PET-OMat-S (machine-learned potential) predicts that orthorhombic TaMoAuPt (Pmmm) has a bulk modulus K of 220 GPa.